First-principles data

crystal	space group	theory	4s orbital population per Ge atom (occupied states)	germanium 4s band centre (filled states only, Fermi level at zero) [eV]	4p orbital population per Ge atom (occupied states)	germanium 4p band centre (filled states only, Fermi level at zero) [eV]	6s orbital population per Bi atom (occupied states)	bismuth 6s band centre (filled states only, Fermi level at zero) [eV]
Sr₄GeBi	C2/c, no. 15	r2SCAN	1.8	-7.86	4.1	-1.57	1.9	-10.89